Simulation summary

Formula, Case, Functional, Product Ge-F bond length (new bond) [Å], Product Ge-H bond length (new bond) [Å]
germanium (100) surface in the 2×1 reconstruction with one hydrogen atom at each end of every dimer, "etch step (*Ge)2Ge(OH)2 + HF(g) → (*Ge)GeF(OH)2 + *GeH (HF breaking the Ge-Ge back bond; once the site has reacted with 1 H2O), 1.28 nm² surface cell", r2SCAN+rVV10, 1.78, 1.54